Computed values

orthorhombic intermetallic Mn3Ga4 (space group #71)
functional: PBEsol
calculated band gap Eg: 0.00 eV

tetragonal intermetallic VCrPt6 (space group #123), +0.75% biaxial strain parallel to (001)
functional: r²SCAN
calculated band gap Eg: 0.00 eV

tetragonal beryllium nickel silicide BeNi2Si (space group #123)
functional: HSE06
calculated band gap Eg: 0.00 eV

trigonal sodium manganese fluoride Na2MnF6 (space group #162), ferromagnetic (11-20) sheets with alternating magnetization
functional: HSE06
calculated band gap Eg: 5.45 eV

Mn23B6 (space group Fm-3m), at 1.5 GPa
functional: PBEsol
remark: doubtful
calculated band gap Eg: 0.00 eV

monoclinic hafnium vanadium platinum sulfide HfVPtS6 (space group #8)
functional: r2SCAN+rVV10
remark: doubtful: the gap is so narrow that the bands may be crossed or inverted
calculated band gap Eg: 0.09 eV

tetragonal AgIn3As2Te2 (space group #115)
functional: PBEsol
calculated band gap Eg: 0.00 eV

monoclinic intermetallic Zr5TaRu8Ga2 (space group #10), +1.6% biaxial strain parallel to (100)
functional: HISS
calculated band gap Eg: 0.00 eV

triclinic Li2InGaSSe3 (space group #1)
functional: MS2
calculated band gap Eg: 2.51 eV

rhombohedral osmium thallium bromide OsTlBr6 (space group #166), -0.75% [11-20] uniaxial strain
functional: HSE06
calculated band gap Eg: 1.42 eV

orthorhombic iodine pentafluoride (space group #36), +3% (001) biaxial strain, out-of-plane dimension fixed
functional: MVS
calculated band gap Eg: 6.07 eV

cubic magnesium oxide (space group #221)
functional: rSCAN
calculated band gap Eg: 3.49 eV
measured: MgO (Fm-3m): band gap 7.83 eV

trigonal lithium hexafluorohafnate (space group #162)
functional: WC
calculated band gap Eg: 7.51 eV

SrCuCrS3 (space group Cmcm), spins parallel
functional: SCAN0
calculated band gap Eg: 2.20 eV

hexagonal intermetallic MnNi6Zn (space group #187), uniaxial strain ∥ [1-100]: -3.6%, transverse dimensions constant
functional: r²SCAN
calculated band gap Eg: 0.00 eV

monoclinic Bi4Te4SeS (space group #10), -0.75% [010] uniaxial strain
functional: HSE06+D3
calculated band gap Eg: 0.75 eV

tetragonal Ba5Se4Te (space group #87), lattice parameters set to Sr5Se4Te values
functional: r²SCAN
calculated band gap Eg: 1.84 eV

monoclinic tantala (space group #12), +2.4% [100] uniaxial strain
functional: DD-r2SCANH
calculated band gap Eg: 5.81 eV
measured: unstrained Ta2O5 (phase not stated): band gap 4.0 eV

monoclinic Sr2ZnNSb (space group #11)
functional: r²SCAN
calculated band gap Eg: 0.68 eV

rhombohedral zinc tin nitride (space group #160), relaxed from the Cm phase
functional: HSEsol
calculated band gap Eg: 0.00 eV

monoclinic CdHfSi2O7 (space group #5)
functional: GW (G0W0 from HSE06)
calculated band gap Eg: 6.43 eV

tetragonal Li4TeO5 (space group #87)
functional: HISS
calculated band gap Eg: 5.50 eV

monoclinic Lu2C2N4O (space group #15), -0.5% biaxial strain parallel to (001)
functional: HSE06
calculated band gap Eg: 4.93 eV

perovskite iron(II) titanate (space group #62)
functional: PBEsol
remark: not the ground state
calculated band gap Eg: 0.00 eV

orthorhombic cesium lanthanum cadmium selenide CsLaCdSe3 (space group #63)
functional: r²SCAN
calculated band gap Eg: 2.58 eV

trigonal lanthanum platinum aluminum oxide LaPtAlO6 (space group #149)
functional: WC
calculated band gap Eg: 0.00 eV

tetragonal hafnium antimonide HfSb (space group #129)
functional: PBEsol
calculated band gap Eg: 0.00 eV

orthorhombic cobalt aluminum germanide Co4Al3Ge (space group #47)
functional: TASK
calculated band gap Eg: 0.00 eV

tetragonal intermetallic Hf2FeIn (space group #123)
functional: HSE12
calculated band gap Eg: 0.00 eV

orthorhombic CaGa2Se2Te2 (space group #66)
functional: HSE06
calculated band gap Eg: 1.76 eV

36H-SiC (space group P3m1), -0.75% biaxial strain in the (0001) plane
functional: DD-PBE0
calculated band gap Eg: 2.69 eV
measured: unstrained SiC (phase not stated): band gap 2.86 eV (single crystal, 300 K, optical absorption)

Ta3NbO10 (space group P1), +3% uniaxial strain along [100], other dimensions held
functional: PBEsol
calculated band gap Eg: 2.87 eV